First-principles data

Within r2SCAN+rVV10, CsSc2AsSe2 [P63/mmc] is found to have a density of 4.91 g/cc, a decomposition energy (negative if stable) of 14 meV atom⁻¹ and a cohesive energy E_c of 4.71 eV per atom.
Within r2SCAN, the (10-10) hexagonal W2OsN surface [P-6m2, hexagonal] is found to have a γ_surf of 3.29 J m-2.
Hf3ZrO8 [P-1] was studied in r2SCAN+rVV10, where its bulk modulus B equals 187 GPa.
tetragonal Na4RuIr3Ge4 [P-4m2, tetragonal] was studied in r2SCAN, where its shear modulus equals 30 GPa and its Young's modulus E equals 76 GPa.
rhombohedral ordered CdSe0.2S0.8 [R3m, rhombohedral] was studied in NEVPT2, where its Co(II) ⁴T1(F) d–d band energy equals 0.69 eV and its energy of the ⁴T_1(⁴P) absorption band of Co²⁺ equals 2.25 eV.
InGa2Te3 [C2/m] was studied in r2SCAN+rVV10, where its calculated offset of the lowest direct gap above the band gap E_g in a free-standing single layer equals 0.00 eV, its ionisation energy of a free-standing layer equals 5.25 eV, its ΔE_vac across an isolated layer equals 0.00 eV, its calculated band gap shift of the free-standing single layer relative to the bulk equals 0.37 eV and its net magnetic moment per unit area of a freestanding monolayer equals 0 μB per nm².
Within r2SCAN, MoO3 [P63/m] is found to have a self-trapped electron level depth of 1.38 eV and an E_ST (electron) of 0.51 eV.
Within r2SCAN+rVV10, rhombohedral vanadium pentafluoride [R3c, rhombohedral] is found to have a density of 1.81 g/cc, a decomposition energy (negative if stable) of 28 meV atom⁻¹ and a cohesive energy E_c of 4.48 eV per atom.
Within HSE06, hexagonal ZnMoN2 [P6_3mc, hexagonal] is found to have a calculated minimum direct energy gap of 2.04 eV.
Within r2SCAN+rVV10, monoclinic Tl2HgCdInTa3O14 [C2/c, monoclinic] is found to have a formation energy from the elements of -2.10 eV per atom.
α-cadmium sulfate was studied in r2SCAN+rVV10, where its shallow-donor binding energy in the hydrogenic effective-mass approximation equals 130.45 meV, its effective Bohr radius of a hydrogenic donor equals 7.2 Å and its effective static dielectric constant seen by a point charge equals 8.3.
Within r2SCAN+U, monoclinic Cs8Mo3O12(AsO4) [P2_1, monoclinic] is found to have a shear modulus of 8 GPa and a Young's modulus E of 22 GPa.